First-principles data

## clean TiN(100), reaction toluidine → C7H8N* + H* (by N-H scission, with the H going to the surface's N; toluidine = p-toluidine), 1.16 nm² cell
r²SCAN+rVV10 results
remark: this method missed its lab check on barriers
surface reaction barrier starting from the adsorbed state: 0.91 eV
E_TS − E(separated reactants): -0.61 eV

## the reaction CH3N* → CH3* + N* on Al-terminated γ-TiAl(110)
r²SCAN+rVV10//rev-vdW-DF2 results
remark: not checked against measurements; the slab's lower magnetic state isn't used
Δ_rE for separately adsorbed species: -0.62 eV

## electron-attachment-induced fragmentation of vapor-phase GaBr2 into GaBr⁻ and neutral Br
r²SCAN-D4//ωB97X-D3(BJ) results
remark: not checked against measurements
0 K thermochemical threshold energy: 1.36 eV

## H-terminated Si(100)-(2×1), one H per surface dimer atom, Ge2H6 adsorbed, 1.18 nm² cell
transition-state theory on optB88-vdW//r²SCAN+rVV10 results
remark: not checked against measurements
common logarithm of k_des in s⁻¹ for the molecularly adsorbed species leaving intact at 150 °C: 11.6
common logarithm of k_des in s⁻¹ for the molecularly adsorbed species leaving intact at 250 °C: 12.4
common logarithm of k_des in s⁻¹ for the molecularly adsorbed species leaving intact at 350 °C: 13.0

## hydrogenated amorphous silicon carbonitride (a-SiCN:H, 21 at.% H, Si46N32C26H28 cell), one N2 molecule, at one cell's lowest site, centred 2.14 Å from the nearest atom of the undisturbed glass, closest contact N to H 2.34 Å, at rest
r²SCAN+rVV10 results
remark: the glass is a bond-switching model; bonds of the glass change; for the intact gas, which may also react with the glass
overall charge on the molecule by Bader partitioning: -0.05 e
internuclear distance of the molecule's bond: 1.113 Å
maximum atomic displacement of the glass: 1.46 Å
E_strain (glass): 0.04 eV

## orthorhombic TiSi2 (titanium silicide) [Fddd], C54 structure, axes b < a < c, in tension along [101], other stresses relaxed
RPBE results
remark: not checked against measurements
nominal tensile strain at the stress maximum: 15 %

## reactant complex of the gas-phase abstraction Ru(C2H5)Cp(CO)2 + Cl → Ru(C2H4)Cp(CO)2 + HCl, doublet
PBE0-D3(BJ)//ωB97X-D3(BJ) results
remark: not checked against measurements
ΔH(298 K) relative to separated reactants: -90.3 kJ/mol

## pristine α-Al2O3(0001), surface Al atom (bonded to 5 O; 1.5 Å below the adsorbate-free surface's top heavy atom) beside intact adsorbed WF6, coverage 0.73 per nm²
r²SCAN on r²SCAN+rVV10 geometries results
remark: partly dissociated, with a bond stretched by over 18%; at best metastable, as a reacted form is lower; a bond of the surface opens
Q_Bader of Al (ground state): 2.50 e
atoms-in-molecules (AIM) charge on Al with the core vacancy present and its charge counted: 2.96 e